Computed values

Calculations on tetragonal ThCo2Ge2 [I4/mmm, #139] with DFT (r2SCAN) yield a formation energy of -0.57 eV/atom.

With r2SCAN+D3, we obtain for 1T-chromium ditelluride [P-3m1, #164] a formation energy of -0.40 eV/atom.

Calculations on cubic Cd31MoSe32 [Pm-3m, #221] with DFT (r2SCAN) yield a formation energy of -0.65 eV/atom.

Calculations on MgZn4S5 [P3m1] with DFT (r2SCAN) yield a formation energy of -1.10 eV/atom.

Calculations on Li16Fe8GaB7O32 [C2] with hybrid DFT (HSE06) yield a formation energy of -2.14 eV/atom.

Calculations on monoclinic Ba2GeAs2 [P2_1/c, #14] with DFT (r2SCAN) yield a formation energy of -1.10 eV/atom.

With r2SCAN+rVV10, we obtain for orthorhombic LuCoGa [Pnma, #62] a formation energy of -0.47 eV/atom.

With r2SCANh, we obtain for LuIn24Al7N32 [P1] a formation energy of -0.43 eV/atom.

With DFT (r2SCAN), we obtain for cubic Co3Ir [Pm-3m, #221] a formation energy of 0.02 eV/atom.

With DFT (r2SCAN), we obtain for Gd4Ni2Si2Bi [Pnma] a formation energy of -0.83 eV/atom.

With HSEsol, we obtain for tetragonal CsNaTe [P4/nmm, #129] a formation energy of -1.15 eV/atom.

Calculations on monoclinic Cu2HfSe3 [C2/m, #12] with r2SCAN+rVV10 yield a formation energy of -0.85 eV/atom.